formula & space group & system & functional & remark & result \\
\hline
Ni2Cu3 & C2/m & -0.75% biaxial strain in the (100) plane & GGA-PBE & - & strain energy per atom 0.829 meV atom⁻¹; mean in-plane stress σ$_{∥}$ (positive = tensile) -1.969 GPa \\
HfZrO$_{4}$ & P-4m2 & biaxially strained by +3% in the (100) plane & r²SCAN & - & strain energy per atom 15.76 meV atom⁻¹; mean in-plane stress σ$_{∥}$ (positive = tensile) 6.806 GPa \\
HfGeZrTiO$_{8}$ & I-4 & biaxially strained by +0.8% in the (001) plane & PET-MAD-S 1.6+D3(BJ) (machine-learned potential) & - & strain energy per atom 2.065 meV atom⁻¹; mean in-plane stress σ$_{∥}$ (positive = tensile) 3.921 GPa \\
ScInN$_{2}$ & P4/mmm & shear strain of +1.12% between the [100] and [001] directions & r²SCAN & - & strain energy per atom 0.669 meV atom⁻¹; σ$_{shear}$ 1.581 GPa \\
In$_{2}$SbCl & Pmn2$_{1}$ & ε_[010] = -2%, uniaxial & GGA-PBEsol & - & strain energy per atom 1.438 meV atom⁻¹; uniaxial stress (tension positive) -0.805 GPa \\
CdS & P6$_{3}$mc & ε_[0001] = -0.75%, uniaxial & GGA-PBEsol & - & strain energy per atom 0.356 meV atom⁻¹; uniaxial stress (tension positive) -0.512 GPa \\
Y$_{2}$Zr$_{3}$Al$_{3}$ & Amm2 & (010) plane strained biaxially by +2%, remaining dimensions unchanged & MACE-MPA-0 (machine-learned potential) & doubtful: it relaxed to a cell whose proportions differ from the given one's by over 8% & strain energy per atom 6.867 meV atom⁻¹; mean in-plane stress σ$_{∥}$ (positive = tensile) 2.366 GPa \\
GaAs & - & ε_[111] = -3%, uniaxial & bond-order (force field) & - & strain energy per atom 7.642 meV atom⁻¹; uniaxial stress (tension positive) -3.555 GPa \\